Computed values

Q: What does DFT (r2SCAN) give for tetragonal MgIr2B2 (No. 139)?
A: The single-crystal elastic constant C11 is 371 GPa, the single-crystal elastic constant C12 is 224 GPa, the single-crystal elastic constant C13 is 150 GPa, the single-crystal elastic constant C33 is 301 GPa, the single-crystal elastic constant C44 is 98.5 GPa and the single-crystal elastic constant C66 is 211 GPa.

Q: What does r2SCAN+rVV10 give for triclinic C26H24N2O4 (No. 2)?
A: The single-crystal elastic constant C44 is 11.8 GPa, the single-crystal elastic constant C55 is 6.6 GPa, the single-crystal elastic constant C66 is 13.6 GPa, the single-crystal elastic constant C14 is 2.4 GPa, the single-crystal elastic constant C15 is -2.0 GPa and the single-crystal elastic constant C16 is -1.2 GPa.

Task: estimate the DFT (r2SCAN) result for monoclinic SrCuZnF6 (No. 5).
Answer: single-crystal elastic constant C44 31.0 GPa, single-crystal elastic constant C55 32.1 GPa, single-crystal elastic constant C66 24.1 GPa, single-crystal elastic constant C15 -19.6 GPa, single-crystal elastic constant C25 3.7 GPa and single-crystal elastic constant C35 -4.4 GPa

Task: estimate the r2SCAN+rVV10 result for monoclinic KAg3Te2 (No. 12) (remark: elastically unstable).
Answer: single-crystal elastic constant C11 62.1 GPa, single-crystal elastic constant C12 14.8 GPa, single-crystal elastic constant C13 23.4 GPa, single-crystal elastic constant C22 64.2 GPa, single-crystal elastic constant C23 22.6 GPa and single-crystal elastic constant C33 40.4 GPa

Task: estimate the DFT (r2SCAN) result for hexagonal Rh3Sn (No. 194).
Answer: single-crystal elastic constant C11 351 GPa, single-crystal elastic constant C12 164 GPa, single-crystal elastic constant C13 144 GPa, single-crystal elastic constant C33 408 GPa and single-crystal elastic constant C44 57.6 GPa

Task: estimate the r2SCAN+U result for monoclinic Bi2NiInO6 (No. 7).
Answer: single-crystal elastic constant C11 215 GPa, single-crystal elastic constant C12 94.8 GPa, single-crystal elastic constant C13 96.1 GPa, single-crystal elastic constant C22 218 GPa, single-crystal elastic constant C23 103 GPa and single-crystal elastic constant C33 199 GPa

Task: estimate the DFT (r2SCAN) result for tetragonal ScIrZn2 (No. 139).
Answer: single-crystal elastic constant C11 199 GPa, single-crystal elastic constant C12 138 GPa, single-crystal elastic constant C13 122 GPa, single-crystal elastic constant C33 167 GPa, single-crystal elastic constant C44 93.6 GPa and single-crystal elastic constant C66 58.9 GPa

Q: What does r2SCAN+rVV10 give for Ag2In2GeSe6 (Cc)?
A: The single-crystal elastic constant C46 is -4.0 GPa.